First-principles data

ωB97M-V/SMD//B3LYP-D4 with 12 explicit outer waters plus a DLPNO-CCSD(T) correction found without them run on electrode reaction [Sn(OH)5(H2O)]⁻ + 2 H⁺ + 2 e⁻ = [Sn(OH)3]⁻ + 3 H2O in water (remark: the method's mean absolute error on like measurements is 0.09 V) finished: standard-state reduction potential referenced to SHE = 0.02 V
r²SCAN run on Σ11 (441)/(-2-25) ATGB (tilt axis [1-10]) in fcc-Ag (remark: this method missed its lab check; a lower structure may exist; may depend on the cell's size) finished: grain-boundary energy, γ_GB = 0.424 J/m2, grain boundary excess volume per unit area = 0.21 Å
PBE0-D3(BJ)//ωB97X-D3(BJ) run on an intermediate of the gas-phase ligand exchange MoO2Br2 + BCl3 → MoO2BrCl + BBrCl2, singlet, with both the old and the new bonds (remark: not checked against measurements) finished: ΔH_298 with respect to the isolated reactants = 36.2 kJ/mol
r²SCAN + transition-state theory with a kT/h prefactor run on an N dangling bond (backed by two Si) near the interface of Si4O5N2 on Si(001), 4.6 Å into the amorphous Si4O5N2 from interface 2, total charge 0, reaction: N-H + H′2 → N-H′ + HH′ (remark: one path at one site in one model; the reactants have a lower arrangement; not checked against measurements) finished: log10 of the ZPE-corrected forward rate constant in s⁻¹ at 125 °C = -25.0, log10 of the ZPE-corrected forward rate constant in s⁻¹ at 400 °C = -9.3
r²SCAN+rVV10 run on Si(100)-(2×1), with one F on each dimer atom, etch step (*Ge)(*Si)SiF2 + F2(g) → (*Si)SiF3 + *GeF (F2 breaking the Si-Ge back bond; once the site has reacted with 1 F2; Ge in place of one of the site's Si neighbours), 1.18 nm² cell (remark: not checked against measurements) finished: adsorption energy before reaction (negative if bound) = -0.19 eV, reaction energy from the separated reactants to the product, at the best site found = -7.27 eV
PBEsol ΔSCF on r²SCAN geometries run on alpha-Al2O3 (space group R-3c), La on Al's site next to interstitial H, charge -1, atom: O with 3 Al at 1.74 to 1.91 Å, 1 La at 2.16 Å and 1 O at 2.27 Å, 2.0 Å from the defect (remark: such values missed their lab check) finished: E_B(O 1s) − E_B(O 1s, perfect crystal) = -1.23 eV
r²SCAN + Boltzmann transport with a constant mean free path run on LaAuSb2 (space group P4/nmm, #129), after r2SCAN structural relaxation (remark: this method missed its lab check; without dispersion, so weakly bound layers or chains may lie too far apart; the mean Hall coefficient's sign depends on the scattering that is assumed; the bands' parts of the mean Hall coefficient nearly cancel, so unequal scattering could change even its sign; so anisotropic that a polycrystal's value can lie far from the mean) finished: ordinary Hall effect (OHE) coefficient in a weak a-axis magnetic field at 295 K (negative for electrons) = 1.60 ×10⁻¹⁰ m³/C, normal Hall coefficient at 295 K in a weak magnetic field parallel to c (negative for n-type conduction) = 3.49 ×10⁻¹⁰ m³/C, low-field ordinary Hall constant at 295 K, averaged over field directions (positive if hole-like) = 2.23 ×10⁻¹⁰ m³/C
PBEsol with a finer k-mesh on r²SCAN+rVV10 geometries run on MFM capacitor of tetragonal (P4mm) BaTiO3 (001) with its Ir-terminated IrAl(001) top and bottom electrodes shorted, 16 cation planes thick, ending in TiO2 below and BaO above, CsCl-type IrAl strained to fit the film, abrupt single-domain model, polarized away from the top interface (remark: the same calculation in HSE06 missed its lab check; the electrode is strained by up to 6.2%; carriers spilled into the film in r2SCAN+rVV10, so barriers and fields reflect a pinned band edge, not the interface) finished: conduction-band offset from the electrode Fermi level (P away from the interface) = -0.17 eV, E_C − E_F at the interface that the polarisation points towards = -0.09 eV, E_F − E_V at the interface that the polarisation points away from = 1.99 eV, p-type SBH (polarization into the interface) = 1.91 eV
ωB97M-V//ωB97X-D3(BJ) run on GaCl2(OH2)⁺ + Cl dissociation pathway of isolated GaCl3(OH2)⁺ (remark: not checked against measurements) finished: reaction energy for dissociation at 0 K = 0.84 eV
ωB97M-V//r²SCAN+rVV10 run on α-cristobalite SiO2(101) with 4.9 F per nm², ligand transfer F* + Ga(CH3)3 → CH3* + GaF(CH3)2, which hands CH3 to a top Si atom (originally bonded to 3 O and 1 F), 1.63 nm² cell (remark: not checked against measurements) finished: adsorption energy before reaction (negative if bound) = -0.42 eV, E_rxn, isolated reactants to isolated products = 0.02 eV, energy change from the separated reactants to the products as adsorbed, desorption not included = -0.37 eV, ΔE_des of the gaseous product = 0.39 eV
GGA-PBEsol run on BaZrO3 in its perovskite form, single-domain P-1 phase at 0 K, (111) thin film with 0% in-plane biaxial strain, axes a_pc ≤ b_pc ≤ c_pc, strain held fixed (remark: not checked against measurements; its symmetry isn't settled) finished: smallest principal static dielectric constant ε_s,min = 51.9, intermediate principal static dielectric constant = 57.2, ε_static (largest eigenvalue) = 58.0
HSE06 on r²SCAN geometries run on InP (F-43m) with Sn on 6.25% of the In sites (1.2×10²¹ cm⁻³), periodic array of neutral dopants, at the undoped r2SCAN+rVV10 lattice, no spin-orbit coupling (remark: not checked against measurements) finished: scattering potential of the dopant for conduction electrons (product of cell volume and r.m.s. matrix element, wave vector change 1.07 Å⁻¹, 0.81 eV from the band edge) = 100 eV Å³
r²SCAN run on amorphous In-Ga oxide (In:Ga = 3:1), O atom (bonded to 4 In; 3.51 Å from the defect) at an O vacancy holding one H (charge -1; as H on metal; the missing O was bonded to 2 In and 1 Ga; nearest metals In at 2.0 Å, In at 2.0 Å, In at 3.4 Å, In at 3.4 Å and In at 3.5 Å) (remark: such values missed their lab check; a learned potential made the glass; metals trap two of the electrons, and in HSE06 such forms are almost never as stable as charge +1) finished: ¹⁷O C_Q = 1.24 MHz, η_Q = 0.42
PBE0-D3(BJ)//ωB97X-D3(BJ) run on gas-phase dissociation Pt(MeCp)Me2 → Pt(MeCp)Me + CH3 (remark: not checked against measurements; a ground state's spin is unsure) finished: bond dissociation energy (BDE) at 0 K = 2.54 eV
CCSD(T)//ωB97X-D3(BJ) run on electron-impact ion-pair formation from gas-phase GaCl2(AsH3) producing GaCl2⁻ and AsH3⁺ (remark: not checked against measurements) finished: thermochemical onset at 0 K = 6.92 eV
LAK on r²SCAN geometries run on amorphous InGaZnO4 (cooled at 270 K/ps), In atom (bonded to 5 O; 4.00 Å from the defect) at interstitial H (charge -1; as H on metal; nearest metals In at 1.8 Å, Zn at 2.0 Å, Zn at 2.5 Å, Ga at 3.2 Å and Zn at 3.2 Å) (remark: such values missed their lab check, which had only other elements; a learned potential made the glass; usually not the lowest form at this charge; includes a lasting rearrangement of the glass) finished: ¹¹⁵In nuclear quadrupole coupling constant (C_Q) = 350 MHz